Calculations on tetragonal AlCaCu in I4/mmm with DFT-PBEsol yield a formation energy of -0.23 eV per atom.
With HSE12s, we obtain for tetragonal F2Fe2OSe2Sr2 in I4/mmm (pressure: 12 GPa) a magnetic moment of 0.89 μB per atom.
With rSCAN, we obtain for Zn2SnO4 in I-42m a calculated smallest direct gap of 1.509 eV.
Calculations on tetragonal AgPt2Y in I4/mmm with DFT (LDA) yield a density of states within about 0.2 eV of the Fermi level of 0.311 states/eV per atom and a mean Fermi velocity of 6.566 10⁵ m/s.
With AM05, we obtain for orthorhombic AuCa2Mg in Cmmm a volume of 26.5 Å³ per atom.
Calculations on cubic BC4CuN4 in P-43m (-2.4% equibiaxial strain in (001)) with HISS yield a calculated band gap of 5.40 eV.
With DFT-PBEsol, we obtain for Hf2V2CN2 in Imm2 a formation energy of -1.06 eV per atom.
Calculations on tetragonal MoO8SiY2 in I-4 (+2.4% equibiaxial strain in (001)) with DFT-r2SCAN yield a volume of 11.9 Å³ per atom.
With r2SCAN+D3(BJ), we obtain for trigonal PtS2Se2Ti in P3m1 (-3% strain along [1-100], no Poisson relaxation) a density of states within about 0.2 eV of the Fermi level of 0.115 states/eV per atom, an energy relative to the unstrained cell of 8.961 meV/atom and a uniaxial stress, positive in tension of -4.657 GPa.
Calculations on tetragonal Mg5SSe4 in I4/mmm (+1.5% (001) biaxial strain, out-of-plane dimension fixed) with LDA (VWN) yield a calculated band gap of 1.68 eV.
Calculations on hexagonal AlC2Hf4Te in P-6m2 with DFT-r2SCAN yield a resistivity from phonons at 300 K (in the basal plane) of 15.18 μΩ cm, a resistivity from phonons at 300 K (along c) of 108.4 μΩ cm, an electron-phonon coupling constant λ of 0.184 and an electrons' mean free path at 300 K of 14.72 nm.
Calculations on tetragonal Ge2LaO8Ta in I-4m2 with mTASK yield an electron effective mass of 2.75 electron masses.